Simulation summary

r2SCAN gives a LaPdCuSn$_2$(010) slab (P2$_1$/m) (11.1 Å slab) an E$_{vac}$ − E$_F$ of 4.02 eV.

AM05 gives Zr$_2$RuOsFe$_2$Sn$_2$ (P$\bar{4}$2m) (remark: doubtful: it includes the strain energy of another functional's geometry) an enthalpy of formation of -0.35 eV/atom.